| crystal | case | method | remark | isotropic hyperfine coupling constant of ⁶⁷Zn [MHz] | ⁶⁷Zn dipolar hyperfine coupling T (A∥ = a_iso + 2T) [MHz] |
|---|---|---|---|---|---|
| wurtzite ZnO | pair made of substitutional Na on the Zn site and substitutional Ag on the Zn site, charge 0, spin 1, about Cs symmetry, nucleus: Zn with 4 O at 1.95 to 2.01 Å, 3.25 Å from the atom with the most spin, mean of 2 alike | DD-PBE0 on HSE06 geometries | the isotropic part lacks core polarization | -5.78 | -0.69 |